Computed values

monoclinic ZrO2 (space group P21/c), Si on Zr's site next to interstitial O, charge -1, spin 1/2, about C1 symmetry, nucleus: Zr with 7 O at 2.08 to 2.21 Å, 3.28 Å from the atom with the most spin | DD-PBE0 on HSE06 geometries (remark: this charge is never the stable one; the isotropic part is numerically unsure by about 3 MHz; the isotropic part lacks core polarization) | ⁹¹Zr isotropic hyperfine coupling constant 5.35 MHz
HfZrO4 (space group Pc, #7), Al-Ti pair (Al_Hf–Ti_Hf), polar orthorhombic phase, Hf and Zr in alternate (001) planes, charge -2, spin 1/2, about C1 symmetry, nucleus: Zr with 7 O at 2.05 to 2.24 Å, 3.39 Å from the atom with the most spin | HSE (remark: hardly checked against measurements for such a metal; the isotropic part is numerically unsure by about 3 MHz; the isotropic part lacks core polarization) | ⁹¹Zr isotropic hyperfine coupling constant -8.40 MHz
zircon-type ZrSiO4, P-vacancy pair (P_Si–V_Zr), charge 0, spin 1/2, about C1 symmetry, nucleus: Zr with 8 O at 1.97 to 2.38 Å, 2.38 Å from the atom with the most spin | DD-PBE0 on HSE06 geometries (remark: this charge is never the stable one; the isotropic part is numerically unsure by about 3 MHz; the isotropic part lacks core polarization) | ⁹¹Zr isotropic hyperfine coupling constant 7.34 MHz
bixbyite In2O3 (space group Ia-3, #206), Mg-Zr pair (Mg_In–Zr_In), charge +1, spin 1/2, on the In site with 6 O at a mean 2.18 Å and the In site with 6 O at a mean 2.19 Å, about C1 symmetry, nucleus: Zr with 6 O at 2.05 to 2.20 Å, part of the defect, 4.98 Å from the atom with the most spin | r2SCAN on HSE06 geometries (remark: the isotropic part is numerically unsure by about 3 MHz; the isotropic part lacks core polarization; in a test radical the isotropic part was over 25% off the all-electron value) | ⁹¹Zr isotropic hyperfine coupling constant 0.00 MHz